Compound, Case, Method, Remark, Smallest In-In separation within the cluster [Å], Closest contact with a surface N atom [Å], sum of the Bader charges of the cluster atoms [e], net spin magnetization of the cluster by Hirshfeld partitioning [μ_B], "Binding energy of the cluster to the surface, relative to the free cluster in the same frozen geometry (positive if bound) [eV]"
In_5 on clean distorted-cubic TaN(100), lowest flat-lying form, DFT-PBEsol, "a soft, vacancy-free slab, unlike the real crystal", 3.11, 2.38, 0.35, 0.0, 6.75